With r²SCAN, we obtain for hexagonal Sc4C2SbSe (No. 187) a field gradient Vzz (C) of 0.33 ×10²¹ V/m², a field gradient's asymmetry (C) of 0.00, a field gradient Vzz (Sb) of -34.6 ×10²¹ V/m², a field gradient's asymmetry (Sb) of 0.00, a quadrupole coupling size (Sb) of 455 MHz and a highest NQR line (Sb) of 136 MHz.